At the r2SCAN level, CsPtTl₄ in Pmma, orthorhombic shows a current spin polarisation (positive for majority spin) of 0.00 %, a lowest plasma frequency ωp along any direction of 1.66 eV, a maximum directional plasma frequency ωp,max of 3.36 eV, a ρλ product of 31.6 10⁻¹⁶ Ω m², a product of bulk resistivity and mean free path along the most favourable axis of 23.7 10⁻¹⁶ Ω m² and a resistivity scaling figure of merit ρ0 × λ (worst axis) of 68.2 10⁻¹⁶ Ω m².